r²SCAN run on rhombohedral Ti2Ru3Sb2 in R3m, no. 160 (remark: signs depend on the cell's orientation) finished: e15 component of the piezoelectric stress tensor = 0.60 C/m², e22 component of the piezoelectric stress tensor = 1.01 C/m², e31 component of the piezoelectric stress tensor = 0.19 C/m², e33 component of the piezoelectric stress tensor = -0.78 C/m²
r²SCAN+rVV10 and r²SCAN run on tetragonal CuIn5Se8 in P-42m, no. 111 (remark: signs depend on the cell's orientation) finished: e14 component of the piezoelectric stress tensor = -0.27 C/m², e36 component of the piezoelectric stress tensor = -0.20 C/m²
r²SCAN run on Zn2SeS in P-4m2 (remark: signs depend on the cell's orientation) finished: e15 component of the piezoelectric stress tensor = 0.06 C/m², e31 component of the piezoelectric stress tensor = 0.06 C/m²
r²SCAN run on tetragonal ordered MgSn0.5Si0.5P2 in I-4, no. 82 (remark: signs depend on the cell's orientation) finished: e14 component of the piezoelectric stress tensor = -0.15 C/m², e15 component of the piezoelectric stress tensor = 0.05 C/m², e31 component of the piezoelectric stress tensor = 0.00 C/m², e36 component of the piezoelectric stress tensor = -0.19 C/m²
r²SCAN+rVV10 and r²SCAN run on monoclinic AgInTeSe in Cc, no. 9 (remark: signs depend on the cell's orientation) finished: e31 component of the piezoelectric stress tensor = -0.08 C/m², e32 component of the piezoelectric stress tensor = 0.11 C/m², e33 component of the piezoelectric stress tensor = 0.01 C/m², e35 component of the piezoelectric stress tensor = 0.04 C/m²
r²SCAN and HSE06 run on monoclinic ordered Sr1.5Ca0.5CuO3 in Cm, no. 8 (remark: signs depend on the cell's orientation) finished: e11 component of the piezoelectric stress tensor = -0.18 C/m², e12 component of the piezoelectric stress tensor = -0.11 C/m², e13 component of the piezoelectric stress tensor = 0.04 C/m², e15 component of the piezoelectric stress tensor = -0.06 C/m², e24 component of the piezoelectric stress tensor = 0.04 C/m², e26 component of the piezoelectric stress tensor = 0.15 C/m²
r²SCAN run on BeP2 in P41212 (remark: signs depend on the cell's orientation) finished: e14 component of the piezoelectric stress tensor = 0.00 C/m²
r²SCAN run on monoclinic KLiSi2O5 in P21, no. 4 (remark: signs depend on the cell's orientation) finished: e34 component of the piezoelectric stress tensor = 0.03 C/m², e36 component of the piezoelectric stress tensor = 0.04 C/m²